DFT results

crystal, symmetry, method, remark, enthalpy of mixing ΔH_mix from the P42/mnm end members SiO2 and SnO2 [meV/atom]
ordered Sn0.5Si0.5O2, "I41md, no. 109", rigid-ion Morse (force field), doubtful: the cell and its end members may not have kept one structure, 109.0